First-principles data

r²SCAN predicts that Sc5ZrCu4 (P4/mmm) (remark: the magnetic order is undecided) has a net magnetic moment of 0.0 μB per atom.
HSE06 gives CaV2O6 (Pbcn) a net magnetic moment of 0.0 μB per atom.
r²SCAN predicts that LuMn2Ge2 (I4/mmm) has a net magnetic moment of 0.0 μB per atom.
r²SCAN gives TaNiPt2 (I4/mmm) a net magnetic moment of 0.0 μB per atom.
PBEsol gives LaTiGe (P4/nmm) (remark: the magnetic order is undecided) a net magnetic moment of 0.1 μB per atom.
r²SCAN predicts that Li4AgF5 (R-3m) has a net magnetic moment of 0.0 μB per atom.
r²SCAN predicts that Ti5ZnGa3 (P63/mcm) has a net magnetic moment of 0.0 μB per atom.
r²SCAN+rVV10 predicts that Ra5Sb2O2 (P4/mmm) has a net magnetic moment of 0.0 μB per atom.
r²SCAN gives Li3LaS3 (R-3) a net magnetic moment of 0.0 μB per atom.
r²SCAN gives Hf2PbC (P63/mmc) a net magnetic moment of 0.0 μB per atom.
HSE06 gives BaLa3MgAlO8 (Amm2) a net magnetic moment of 0.0 μB per atom.
r²SCAN+rVV10 gives Ba2SrSeO6 (Fm-3m) a net magnetic moment of 0.0 μB per atom.
r²SCAN+rVV10 gives CaThI6 (P-31c) a net magnetic moment of 0.0 μB per atom.
r²SCAN+rVV10 gives K4SeI2 (Cmce) a net magnetic moment of 0.0 μB per atom.
r²SCAN+rVV10 gives W2MnB2 (P4/mbm) a net magnetic moment of 0.0 μB per atom.
r²SCAN+U gives Sc3VO6 (Ia-3) a net magnetic moment of 0.0 μB per atom.
r²SCAN gives NbPt6Ga (P4/mmm) a net magnetic moment of 0.0 μB per atom.
r²SCANh predicts that YS2 (C2/m) has a net magnetic moment of 0.0 μB per atom.
r²SCAN predicts that BaMoTeO5F2 (P21/c) has a net magnetic moment of 0.0 μB per atom.
r²SCAN+rVV10 predicts that Sr2P2S6 (P21/c) has a net magnetic moment of 0.0 μB per atom.
r²SCAN gives Tl2BaO2 (R-3m) a net magnetic moment of 0.0 μB per atom.
r²SCAN predicts that PbGa2O4 (Ama2) has a net magnetic moment of 0.0 μB per atom.
r²SCAN gives Hf2CoAl8 (P4/mmm) a net magnetic moment of 0.0 μB per atom.
r²SCAN+rVV10 gives CsSbO3 (R-3) a net magnetic moment of 0.0 μB per atom.
r²SCAN gives Ca3PCl3 (Pm-3m) a net magnetic moment of 0.0 μB per atom.
r²SCAN gives HfNi4As2 (P42/mnm) a net magnetic moment of 0.0 μB per atom.
r²SCAN gives Zr6Rh7Al16 (Fm-3m) a net magnetic moment of 0.1 μB per atom.
r²SCAN predicts that La5Rh15B4 (P4/mmm) (remark: the magnetic order is undecided) has a net magnetic moment of 0.0 μB per atom.
HSE06 gives KInSe2 (Fdd2) a net magnetic moment of 0.0 μB per atom.
r²SCAN+rVV10 predicts that Cu2MgSiS4 (I-42m) has a net magnetic moment of 0.0 μB per atom.
r²SCAN predicts that TiFeSi (P-62m) has a net magnetic moment of 0.0 μB per atom.
r²SCAN gives CoTe (P63/mmc) a net magnetic moment of 0.0 μB per atom.